Calculated properties

a-InGaZnO<sub>4</sub>, O atom (bonded to 3 In and 1 Zn; 3.64 Å from the defect) at interstitial H (charge -1; as a hydroxyl; nearest metals Ga at 2.3 Å, Ga at 2.4 Å, Zn at 2.4 Å, In at 2.6 Å and Zn at 2.7 Å); LAK on r2SCAN geometries (remark: such values missed their lab check; a learned potential made the glass; it may ionize in a larger cell; metals trap two of the electrons, and in HSE06 such forms are almost never as stable as charge +1; includes a lasting rearrangement of the glass; the sign means little, as η is near 1); quadrupole coupling C_Q of ¹⁷O: -2.44 MHz